bcc sulfur hexafluoride, external pressure of 8 GPa
functional: LDA
theoretical smallest direct gap: 6.274 eV

Mg₄SSe₃ (#38)
functional: r²SCAN
theoretical smallest direct gap: 3.344 eV

C₄O₂Se₄ (#14), external pressure of 1.5 GPa
functional: HSE06+D3
theoretical smallest direct gap: 3.482 eV

AlB₂N₂P (#156), fixed GaB₂N₂P cell
functional: PBEsol
theoretical smallest direct gap: 0.720 eV

Mg₂HgSe₂Te (#8)
functional: HSE06
theoretical smallest direct gap: 1.887 eV

CsRbLi2Cd2Te4 (C222)
functional: HSE06
theoretical smallest direct gap: 2.321 eV
directionally averaged hole effective mass (harmonic mean): 0.517 m₀
G_VRH: 10.15 GPa
polycrystalline Young's modulus (Hill): 25.69 GPa
Hill-averaged Poisson ratio: 0.266
v_L (polycrystal): 2.587 km s⁻¹

SbPOCl8 (Pnma), at 0.5 GPa
functional: HSE06+D3(BJ)
theoretical smallest direct gap: 3.380 eV

spinel lithium molybdate
functional: TASK
theoretical smallest direct gap: 4.787 eV

silver zirconium fluoride (Ag₇Zr₆F₃₁) (#148), [11-20] axis strained uniaxially by -0.5%
functional: evGW0@r2SCAN
theoretical smallest direct gap: 6.298 eV

potassium sodium tantalum oxide (KNaTa₂O₆) (#38)
functional: HSE06@PBE
theoretical smallest direct gap: 4.199 eV

LN-type zinc metastannate, (11-20) in-plane biaxial strain of +1.5%, no out-of-plane cell relaxation
functional: HSE06
theoretical smallest direct gap: 2.876 eV
strain-induced change in total energy: 6.162 meV/atom
average in-plane stress (tensile positive): 6.060 GPa
experiment: unstrained ZnSnO3 (R3c): band gap 3.4 eV

SrB₂PbS₆ (#148)
functional: CAM-B3LYP
theoretical smallest direct gap: 3.614 eV